DFT results

formula & space group & functional & incompressibility [GPa] & experiment \\
\hline
triclinic Hf$_{3}$TiO$_{8}$ & P-1 & DFT-r2SCAN & 191 & - \\
monoclinic cesium tin trichloride & - & r2SCAN+rVV10 & 12 & - \\
orthorhombic Y$_{3}$MgAgAu$_{2}$Al$_{2}$ & Amm2 & DFT-r2SCAN & 87 & - \\
EuRhAl4Si2 & P4/mmm & DFT-r2SCAN & 99 & - \\
cubic IrSnGe & F-43m & DFT-r2SCAN & 139 & - \\
tetragonal SrNiC & P4/nmm & r2SCAN+rVV10 & 62 & - \\
orthorhombic LaRuGa$_{4}$ & Pmma & DFT-r2SCAN & 94 & - \\
rhombohedral Sc$_{8}$As$_{4}$PS$_{3}$ & R-3m & DFT-r2SCAN & 97 & - \\
Ta6C5 & P3112 & DFT-r2SCAN & 283 & - \\
tetragonal Zr$_{2}$P$_{3}$S & P4mm & DFT-r2SCAN & 134 & - \\
CaNbN2 & R-3m & DFT-r2SCAN & 206 & - \\
TaNbMo & Fmm2 & DFT-r2SCAN & 210 & TaNbMo (bcc, Im-3m): bulk modulus 174 GPa (polycrystal, as laser-clad deposit, some gas porosity) \\
trigonal Ba$_{3}$HfSn$_{2}$O$_{9}$ & P-3m1 & DFT-r2SCAN & 163 & - \\
monoclinic CaNi$_{2}$Sn$_{2}$ & C2/m & DFT-r2SCAN & 76 & - \\
orthorhombic La$_{2}$Ni$_{2}$Sn & Cmmm & DFT-r2SCAN & 70 & - \\
tetragonal CaZrSb & P4/nmm & r2SCAN+rVV10 & 66 & - \\